First-principles data

Q: What does LAK ΔSCF on r2SCAN geometries give for an In atom (neighbours O at 2.13, 2.17, 2.18, 2.23, 2.24 and 2.30 Å; nearest metal In at 3.17 Å) in amorphous In-Ga-Zn oxide (In:Ga:Zn = 4:1:1) (defect-free, quenched sample 2) (remark: not checked against measurements; a learned potential made the glass)?
A: The In 3d BE shift vs. mean In BE of the defect-free film is 0.05 eV.

Q: What does r2SCAN ΔSCF on HSE06 geometries give for an In atom (bonded to 6 O at 2.07 to 2.32 Å; 2.0 Å into the amorphous InGaZnO4 from the interface) in a stack of a-SiO2 on a-InGaZnO4 (remark: atoms' shifts narrowly missed their lab check; one small model of the interface)?
A: The In 3d BE shift (reference: mean peak position inside the amorphous InGaZnO4 film) is -0.23 eV.

Q: What does HSE06 ΔSCF on r2SCAN geometries give for an In atom (with a share of the trapped electrons; neighbours O at 2.09, 2.10, 2.23 and 2.37 Å; nearest metal In at 2.81 Å; 1.96 Å from the defect) at an O vacancy (charge 0; the missing O was bonded to 2 In and 1 Zn; nearest metals In at 1.7 Å, In at 2.0 Å, Zn at 2.6 Å, Ga at 3.4 Å and Ga at 3.7 Å) in amorphous InGaZnO4 (a-InGaZnO4) (remark: not checked against measurements; a learned potential made the glass)?
A: The In 3d BE shift vs. mean In BE of the defect-free film is -0.38 eV.

Q: What does LAK ΔSCF on r2SCAN geometries give for an In atom (neighbours O at 2.04, 2.14, 2.18, 2.19 and 2.20 Å; nearest metal In at 3.23 Å; 2.89 Å from the defect) at interstitial H (charge +1; as a hydroxyl; nearest metals In at 2.5 Å, In at 2.5 Å, In at 2.7 Å, In at 2.8 Å and In at 2.9 Å) in amorphous In2O3 (a-In2O3) (remark: not checked against measurements; a learned potential made the glass; without the cell's charged background, about 0.2 eV higher per unit of positive charge)?
A: The In 3d BE shift vs. mean In BE of the defect-free film is 0.58 eV.

Q: What does HSE06 ΔSCF on r2SCAN geometries give for an In atom (with a share of the trapped electrons; neighbours O at 2.15, 2.24, 2.24, 2.30 and 2.44 Å; nearest metal Ga at 2.68 Å; 2.86 Å from the defect) at interstitial H (charge -1; as a hydroxyl; nearest metals Ga at 2.4 Å, Ga at 2.5 Å, Ga at 2.5 Å, Ga at 2.8 Å and In at 2.9 Å) in amorphous In-Ga oxide (In:Ga = 1:1) (remark: not checked against measurements; a learned potential made the glass; it may ionize in a larger cell; metals trap two of the electrons, and in HSE06 such forms are almost never as stable as charge +1; includes a lasting rearrangement of the glass; without the cell's charged background, about 0.2 eV higher per unit of positive charge)?
A: The In 3d BE shift vs. mean In BE of the defect-free film is -0.82 eV.

Task: estimate the HSE06 ΔSCF result for an In atom (bonded to 3 O at 2.11 to 2.24 Å and 1 Zn at 2.76 Å; 1.6 Å from the defect's centre; 1.4 Å into the amorphous InGa3Zn2O8 from the interface) at an O vacancy (charge 0; 2.5 Å into the amorphous InGa3Zn2O8 from the interface) in a stack of a-HfO2 on a-InGa3Zn2O8 (remark: atoms' shifts narrowly missed their lab check; one small model of the interface).
Answer: E_B(In 3d, with defect) − E_B(In 3d, same atom without defect) 0.16 eV

Task: estimate the r2SCAN ΔSCF result for an In atom (neighbours O at 2.13, 2.15, 2.18, 2.22, 2.32 and 2.36 Å; nearest metal Ga at 2.89 Å) in amorphous In-Ga-Zn oxide (In:Ga:Zn = 1:1:4) (defect-free, quenched sample 4) (remark: not checked against measurements; a learned potential made the glass).
Answer: In 3d BE shift vs. mean In BE of the defect-free film -0.01 eV

Task: estimate the r2SCAN ΔSCF result for an In atom (with a share of the trapped electrons; neighbours O at 2.15, 2.21, 2.21 and 2.25 Å; nearest metal In at 3.01 Å; 1.31 Å from the defect) at an O vacancy (charge 0; the missing O was bonded to 3 In; nearest metals In at 1.3 Å, In at 1.9 Å, In at 2.6 Å, In at 3.6 Å and Zn at 3.8 Å) in amorphous In-Ga-Zn-O (In:Ga:Zn = 3:1:2) (remark: not checked against measurements; a learned potential made the glass).
Answer: In 3d BE shift vs. mean In BE of the defect-free film -0.25 eV